Computed values

SnInAg10 (#12), under biaxial strain of +1.5% in the (001) plane / DFT (LDA) / calculated VBM–CBM gap: 0.00 eV
Mg2Hf2GeO8 (C2) / sX-LDA / calculated VBM–CBM gap: 5.00 eV